Simulation summary

At the DFT-r2SCAN level, Ti6AlGe (P-6m2) shows a magnetic moment of 0.00 μ_B/atom.
According to DFT-r2SCAN, LiCu3Si (Cmcm) has a magnetic moment of 0.00 μ_B/atom.
At the DFT-r2SCAN level, Sc2Mn3Ge (Ama2) shows a ρ of 5.40 g cm⁻³, an energy above the lowest-energy combination of other phases of 67 meV atom⁻¹, an energy of cohesion of 3.97 eV/atom and an electronic density of states at the Fermi level N(EF) of 0.64 per eV per atom.
At the DFT-r2SCAN level, Ga₃AlN₄ (Pmn2₁) shows a mean atomic volume of 11.1 Å³ per atom.